rev-vdW-DF2 gives isolated Ti_ad on H:Si(100)-(2×1) (one Si–H bond per dimer atom) (surface reaction allowed) (remark: the same calculation in r2SCAN+rVV10 missed its lab check; an atom lies within the surface; it reacts with the surface, and a lower structure may well be missing) a binding energy against the free atom (positive if bound) of 3.32 eV.